With SevenNet-l3i5 (machine-learned potential), we obtain for Au₂CaZn₅ in Immm a Hill shear modulus of 14.93 GPa, an isotropic Young's modulus in the Voigt–Reuss–Hill (VRH) scheme of 41.84 GPa, a VRH Poisson's ratio of 0.401, an isotropic aggregate V_P of 3.285 km/s, an isotropic aggregate V_S of 1.336 km/s and a Debye temperature Θ_D from the average sound velocity of 169.1 K.

Calculations on CoFeNi₁₀ in C2/m with MACE-MPA-0 (machine-learned potential) yield a Hill shear modulus of 100.8 GPa, an isotropic Young's modulus in the Voigt–Reuss–Hill (VRH) scheme of 261.2 GPa, a max. Γ phonon freq. (computed cell) of 280.7 cm-1, a mixing energy relative to CoNi₅ and FeNi₅ in the Cmmm structure of 2.029 meV per atom, a VRH Poisson's ratio of 0.295 and an isotropic aggregate V_P of 6.272 km/s.

Calculations on ordered ZnSe₀.₂₅Te₀.₇₅ in Cm with PET-OMat-S (machine-learned potential) yield a Hill shear modulus of 22.06 GPa, an isotropic Young's modulus in the Voigt–Reuss–Hill (VRH) scheme of 56.97 GPa, a VRH Poisson's ratio of 0.291, an isotropic aggregate V_P of 3.741 km/s, an isotropic aggregate V_S of 2.031 km/s and a Debye temperature Θ_D from the average sound velocity of 222.0 K.

With PET-OMat-S (machine-learned potential), we obtain for Ni₂Pd₄SnSr₂ in C2 a Hill shear modulus of 25.80 GPa, an isotropic Young's modulus in the Voigt–Reuss–Hill (VRH) scheme of 70.35 GPa, a max. Γ phonon freq. (computed cell) of 210.2 cm-1, a mixing energy relative to Sr₂Pd₆Sn and Sr₂Ni₆Sn in the C2/m structure of 19.21 meV per atom, a VRH Poisson's ratio of 0.363 and an isotropic aggregate V_P of 3.902 km/s.

With MACE-MPA-0 (machine-learned potential), we obtain for PdPt₃Se₃Te₅ in R3 a Hill shear modulus of 25.45 GPa, an isotropic Young's modulus in the Voigt–Reuss–Hill (VRH) scheme of 68.52 GPa, a max. Γ phonon freq. (computed cell) of 154.0 cm-1, a mixing energy relative to PdPt₃Se₈ and PdPt₃Te₈ in the R-3 structure of -11.78 meV per atom, a VRH Poisson's ratio of 0.346 and an isotropic aggregate V_P of 3.396 km/s.

Calculations on Bi₃LiO₁₂Sr₄ in Im-3m with MACE-MPA-0+D3(BJ) (machine-learned potential) yield a Hill shear modulus of 52.24 GPa, an isotropic Young's modulus in the Voigt–Reuss–Hill (VRH) scheme of 132.2 GPa, a second-order elastic constant C11 of 198.2 GPa, a second-order elastic constant C12 of 42.00 GPa, a second-order elastic constant C44 of 39.70 GPa and a max. Γ phonon freq. (computed cell) of 741.1 cm-1.

Calculations on Hf₆MnN₂V in Amm2 with SevenNet-0 (machine-learned potential) yield a Hill shear modulus of 37.37 GPa, an isotropic Young's modulus in the Voigt–Reuss–Hill (VRH) scheme of 102.7 GPa, a max. Γ phonon freq. (computed cell) of 455.8 cm-1, a VRH Poisson's ratio of 0.374, an isotropic aggregate V_P of 3.895 km/s and an isotropic aggregate V_S of 1.748 km/s.

Calculations on Al₈Co₂Fe in Immm with MACE-MPA-0 (machine-learned potential) (remark: not the ground state) yield a Hill shear modulus of 63.72 GPa, an isotropic Young's modulus in the Voigt–Reuss–Hill (VRH) scheme of 163.7 GPa, a VRH Poisson's ratio of 0.285, an isotropic aggregate V_P of 6.935 km/s, an isotropic aggregate V_S of 3.804 km/s and a Debye temperature Θ_D from the average sound velocity of 532.2 K.